Calculated properties

Task: estimate the r2SCAN molecular dynamics result for the recoil ejection of GeH2 from the surface of H/Si0.5Ge0.5(100)-(2×1) (1 H per dimer atom) + HF (2.4 nm⁻²) (kick along the outward normal to the group GeH2 as a whole, which has 1 Ge-Si and 1 Ge-Ge bonds to the surface and whose Ge lies 2.98 Å below the highest atom, 1.22 nm² cell at 0 K, one trajectory after a recoil of 5.64 eV).
Answer: rise of the GeH2 (at 14.8 fs) 0.55 Å, rise of the GeH2 (at 29.8 fs) 1.03 Å, rise of the GeH2 (at 49.3 fs) 1.51 Å, rise of the GeH2 (at 80.8 fs) 2 Å, rise of the GeH2 (at 137.8 fs) 2.51 Å and rise of the GeH2 (at 223.3 fs) 3 Å